Calculated properties

The reaction HfCp(OMe)3 → C8H13HfO3* + H* (by C-H scission; HfCp(OMe)3 = (cyclopentadienyl)trimethoxohafnium) at a full inhibitor layer of acetylacetone (enol) (bound by Hacac → C5H7O2* + ½ H2; 2.5 per nm²), less one molecule per cell, on clean (0001) surface of ruthenium (1.57 nm² slab cell, gas phase at 10 Pa) was studied in transition-state theory on r2SCAN+rVV10 (remark: not checked against measurements; an unconfirmed saddle; other bonds change too; with estimated vibrations), where its Arrhenius activation energy of the reaction from the adsorbed state at 250 °C equals 0.50 eV, its log10 of the attempt frequency for reaction from the adsorbed state in s⁻¹ at 250 °C equals 13.1, its common logarithm of the forward reaction rate coefficient (per second, from the adsorbed state) at 250 °C equals 8.3, its log10 of the reverse rate constant in s⁻¹ at 250 °C equals 9.6 and its log10 of the reactive uptake coefficient at 250 °C equals -2.3. Within r2SCAN+rVV10, the reaction Si-O + HF → Si-F + H-O of one molecule with one Si-O bond in amorphous Si4O5N2 (at one 1.62 Å bond picked as typical, with the attacked Si bonded to 4 O, and the leaving O to 2 Si at an angle of 131° to the bond) (remark: not checked against measurements; a learned potential made the glass) is found to have a pre-reactive complex energy relative to the separated reactants (free molecule and empty glass) of -0.50 eV. the product complex of the gas-phase reaction Hf(N(CH3)2)3Cp + Si(NH2)4 → Hf(NHSi(NH2)3)(N(CH3)2)2Cp + HN(CH3)2 (singlet; second reactant: a molecular model of an amino group; surface modeled: silicon nitride) was studied in ωB97X-D3(BJ), where its Hf–N distance (bond broken in the reaction) equals 2.51 Å, its MBO of the Hf–N bond that breaks in the reaction equals 0.32, its H–N distance (bond broken in the reaction) equals 2.70 Å, its MBO of the H–N bond that breaks in the reaction equals 0.00, its Hf–N distance (bond formed in the reaction) equals 2.12 Å and its Hf-N Mayer bond order (bond formed by the reaction) equals 0.98. zinc blende GaN with Sb on 25% of the cation sites (stress-free, one quasi-random Ga36Sb12N48 cell) was studied in r²SCAN (remark: not checked against measurements), where its lattice parameter a equals 4.670 Å. Within ωB97X-D3(BJ), gaseous SiMe2Br (name: bromodimethylsilicon) is found to have a Hirshfeld atomic charge of Si of 0.27 e, a sum of Hirshfeld atomic charges within each CH3 ligand of -0.07 e, a Hirshfeld atomic charge of Br of -0.14 e, a Si Hirshfeld spin population of 0.71, a Hirshfeld spin population ρ_spin of each coordinated methyl group of 0.09 and a Br Hirshfeld spin population of 0.10. Within r2SCAN on HSE06 geometries, the V_Si–O_i center in silicon (charge +1, spin 1/2, about C2v symmetry, nucleus: Si with 4 Si at 2.35 to 2.38 Å, 3.63 Å from the atom with the most spin, mean of 2 alike) (remark: the isotropic part lacks core polarization) is found to have an isotropic ²⁹Si hyperfine parameter A_iso of -21.4 MHz and a silicon-29 dipolar hyperfine coupling constant (A∥ − A_iso)/2 of -2.15 MHz. Within ωB97X-D3(BJ), gaseous PhPO3H2 (name: phenylphosphonic acid) is found to have a ZPE of 3.450 eV. Within r²SCAN, an O atom (bonded to 3 In and 1 Zn; 3.61 Å from the defect) at interstitial H (charge +1; as a hydroxyl; nearest metals Zn at 2.5 Å, Ga at 2.6 Å, In at 2.6 Å, Zn at 2.9 Å and In at 3.1 Å) in a-InGaZnO4 (cooling rate 270 K/ps) (remark: such values missed their lab check; a learned potential made the glass) is found to have a nuclear quadrupole coupling constant C_Q of ¹⁷O of 1.45 MHz and an asymmetry parameter of the nuclear quadrupole interaction of 0.52. Within HSE, polar orthorhombic (Pca21) HfO2 with In on 12.5% of the cation sites and Ta on 12.5% of the cation sites (stress-free, one quasi-random Hf24In4Ta4O64 cell, single domain, axis 1 the long one and 3 along the polarization as counted from fluorite) (remark: not checked against measurements) is found to have a piezoelectric coefficient e33 of -1.60 C/m², a piezoelectric coefficient e31 of -2.86 C/m², a piezoelectric coefficient e32 of -1.60 C/m², a piezoelectric coefficient e15 of -0.48 C/m² and a piezoelectric coefficient e24 of 0.47 C/m². Ta at the symmetric Σ17 [001] tilt grain boundary with (530) boundary plane in bcc Mo (solute replacing Mo at 1.9 Å from the GB plane, coverage of 1 atom per 0.87 nm²) was studied in r²SCAN (remark: this method missed its lab check), where its segregation energy relative to a substitutional site in bulk Mo (negative = favorable segregation) equals 0.08 eV. Within r²SCAN, the P63mc phase of ZnO incorporating 2.6×10²¹ Ti atoms per cm³ in place of 6.25% of its Zn atoms (periodic neutral impurities, r2SCAN lattice of the undoped host, spin-orbit coupling neglected) (remark: not checked against measurements) is found to have a mean energy of the minority-spin Ti d level in the conduction band (above the valence band edge) of 4.70 eV, a bottom of the minority-spin Ti d level in the conduction band (above the valence band edge) of 4.29 eV, a top of the minority-spin Ti d level in the conduction band (above the valence band edge) of 5.25 eV, an occupancy of the minority-spin Ti d resonance in the conduction band of 0.0 % and a share on Ti of the minority-spin Ti d level in the conduction band of 70 %. V on Si's site at the intrinsic stacking fault on (111) in SiC [F-43m] (charge +1) was studied in r2SCAN (VASP), where its vanadium Bader net charge at the nearest site to the fault plane equals 1.7 e, its distance from V on the site closest to the fault plane to its nearest C neighbor equals 1.916 Å, its off-site shift Δr(V) at the site closest to the fault equals 0.03 Å, its Q_Bader(V), far from the fault equals 1.7 e, its shortest V–C bond length far from the fault equals 1.921 Å and its off-center displacement of V far from the fault equals 0.00 Å. A Ga atom (bonded to 4 O; 3.78 Å from the defect) at interstitial H (charge +1; as a hydroxyl; nearest metals Zn at 2.5 Å, In at 2.6 Å, Ga at 2.6 Å, In at 3.3 Å and Ga at 3.4 Å) in amorphous In-Ga-Zn oxide (In:Ga:Zn = 4:2:3) was studied in r²SCAN (remark: not checked against measurements; a learned potential made the glass; includes a lasting rearrangement of the glass; without the cell's charged background, about 0.2 eV higher per unit of positive charge; with the core hole its sign may differ), where its initial-state ΔBE(Ga 1s) vs. the Ga mean in the defect-free film equals -0.18 eV and its initial-state Ga 1s core-level binding energy shift relative to the same atom in the defect-free structure equals 0.03 eV. Within PBEsol on HSE06 geometries, the O_N–V_N center in sinoite (disilicon dinitride oxide) (charge -1, spin 1/2, about C1 symmetry, nucleus: N with 3 Si at 1.69 to 1.88 Å, 1.88 Å from the atom with the most spin) is found to have a ¹⁴N isotropic hyperfine coupling constant of 60.8 MHz, a ¹⁴N anisotropic hyperfine constant b (A∥ = a + 2b) of 2.48 MHz, an e²Qq/h (¹⁴N) of -1.96 MHz and a net unpaired spin inside the atomic Voronoi polyhedron of 0.073 electrons. Within transition-state theory with Eckart tunneling on PW6B95-D3(BJ)//ωB97X-D3(BJ), the gas-phase ligand exchange MoCp(CO)2(NO) + AlCl3 → MoCl(CO)2(NO) + AlCpCl2 (remark: not checked against measurements; in ωB97M-V at 300 °C it's limited by the products' separation, so only an upper bound) is found to have a base-10 logarithm of the limiting high-pressure rate constant k∞ in cm³ molecule⁻¹ s⁻¹ at 100 °C of -28.3, a base-10 logarithm of the limiting high-pressure rate constant k∞ in cm³ molecule⁻¹ s⁻¹ at 200 °C of -24.0, a base-10 logarithm of the limiting high-pressure rate constant k∞ in cm³ molecule⁻¹ s⁻¹ at 300 °C of -21.2 and a base-10 logarithm of the limiting high-pressure rate constant k∞ in cm³ molecule⁻¹ s⁻¹ at 400 °C of -19.2. N_O in an amorphous-SiO2 stack between Ru(0001) electrodes carrying 1.1×10¹⁴ additional O per cm² (d = 1.2 Å from the electrode's outermost plane, interface 1, 1 Ru + 1 Si coordination, 10.5×10¹³ cm^-2) was studied in LAK (remark: one site in one model; the defect moves or rebonds away from this site; only its sign was checked against measurements), where its Δφbn (positive if EWF rises) equals -0.23 eV.